First-principles data

We ran DFT-LDA on a neutral Sr vacancy in ordered CsSrP0.5As0.5 (P4mm) (24-atom cell, μ_i = μ_i(pure element)) (remark: doubtful: it includes the strain energy of another functional's geometry) and found that its formation energy is 4.23 eV.

When a neutral Pt vacancy in ZrPtS3Se (P3m1) (24-atom cell, μ_i = μ_i(pure element)) is calculated with r²SCAN+rVV10 (remark: doubtful: it includes the strain energy of another functional's geometry), the formation energy is 3.79 eV.

When a neutral Nb antisite on the Au site in Nb5Au2 (I4/mmm) (35-site supercell, μ_Au at the Au-rich limit) is calculated with HSE06 hybrid DFT (remark: doubtful: it includes the strain energy of another functional's geometry), the formation energy is 0.92 eV.

We ran AM05 on a neutral Cu vacancy in Ca2MgCu2 (P-3m1) (30-atom cell, μ_i = μ_i(pure element)) (remark: doubtful: it includes the strain energy of another functional's geometry) and found that its formation energy is 0.04 eV.

When a neutral H interstitial in Mo5RuPtAl (Pmm2) (32-atom cell, from the pure elements) is calculated with PET-OMat-S (machine-learned potential), the formation energy is 0.52 eV.

We ran r2SCAN meta-GGA on a neutral Mg vacancy in ordered Mg0.25Cd0.75Te (I-42m) (40-atom cell, μ_i = μ_i(pure element)) (remark: doubtful) and found that its formation energy is 3.97 eV.

When a neutral Au antisite on the Hf site (10-fold site) in Hf3Au5 (P4/mmm) (32-site supercell, μ_Au at the Au-rich limit) is calculated with PET-OMat-S (machine-learned potential), the formation energy is 0.07 eV.

When a neutral S interstitial in TaMo3SSe7 (P3m1) (36-atom cell, μ_i = μ_i(pure element)) is calculated with optB88-vdW (remark: doubtful: it includes the strain energy of another functional's geometry), the formation energy is 1.51 eV.

When a neutral Mg vacancy (12-fold site) in Mg6ZnIn2 (P-62m) (27-atom cell, from the pure elements) is calculated with DFT (PBEsol), the formation energy is 0.95 eV.

When a neutral As vacancy in PtPd8As2 (P-1) (33-atom cell, from the pure elements) is calculated with r2SCAN meta-GGA, the formation energy is 2.01 eV.

When a neutral W vacancy (site 1 of 2) in W2Ir5Pt (Amm2) (32-atom cell, μ_i = μ_i(pure element)) is calculated with HSE06 hybrid DFT (remark: doubtful: it includes the strain energy of another functional's geometry), the formation energy is 1.88 eV.

We ran rVV10 on a neutral F vacancy (site 2 of 6) in AuSb2F12 (P-1) (30-atom cell, from the pure elements) (remark: doubtful: a label or description may not fit the structure that was computed) and found that its formation energy is 2.56 eV.

We ran DFT (PBEsol) on a neutral Cr vacancy (14-fold site) in Mo4Cr5 (I4/mmm) (27-site supercell, μ_Mo at the Mo-rich limit) and found that its formation energy is 2.63 eV.

We ran r2SCAN meta-GGA on a neutral Ge-on-Si antisite in La2Fe2GeSi (P4mm) (24-atom cell, from the pure elements) and found that its formation energy is 0.24 eV.

We ran PET-OMat-S (machine-learned potential) on a neutral Cu vacancy (site 3 of 3) in NiCu3 (C2/m) (32-site supercell, μ_Cu at the Cu-rich limit) and found that its formation energy is 1.38 eV.

When a neutral Mn vacancy in Ag2MnGeS4 (I-4) (32-atom cell, from the pure elements) is calculated with r2SCAN meta-GGA, the formation energy is 3.68 eV.

When a neutral Cu-on-Co antisite in CoCuAl (P21/m) (24-atom cell, from the pure elements) is calculated with r2SCAN meta-GGA, the formation energy is 0.10 eV.

When a neutral Cu vacancy (site 1 of 2) in TiCu6Al6 (C2/m) (26-atom cell, μ_i = μ_i(pure element)) is calculated with HSE06 hybrid DFT (remark: doubtful: it includes the strain energy of another functional's geometry), the formation energy is 1.20 eV.

We ran r2SCAN meta-GGA on a neutral Zn vacancy (site 4 of 4) in ordered ZnS0.75Te0.25 (R3m) (32-atom cell, μ_i = μ_i(pure element)) (remark: doubtful) and found that its formation energy is 3.28 eV.

We ran spline MEAM (force field) on a neutral Si vacancy (site 2 of 3) in Si (C2/m) (54-atom cell, μ_i = μ_i(pure element)) and found that its formation energy is 2.92 eV.

We ran DFT-LDA on a neutral Si-on-Ge antisite (site 4 of 7) in Ge7Si3 (Cm) (30-atom cell, Si-rich) (remark: doubtful: it includes the strain energy of another functional's geometry) and found that its formation energy is 0.05 eV.

We ran MS-PBEl on a neutral In vacancy (site 5 of 6) in In6GaTe4Se3 (Cm) (42-atom cell, μ_i = μ_i(pure element)) (remark: doubtful: it includes the strain energy of another functional's geometry) and found that its formation energy is 0.13 eV.

We ran r2SCAN meta-GGA on a neutral Ge vacancy in Cu2GeSe3 (P31m) (36-atom cell, μ_i = μ_i(pure element)) and found that its formation energy is -0.21 eV.

We ran MACE-MPA-0 (machine-learned potential) on a neutral Pt vacancy (next to 4 Ni and 8 Pt) in CrPt6Ni (P4/mmm) (32-atom cell, from the pure elements) and found that its formation energy is 1.57 eV.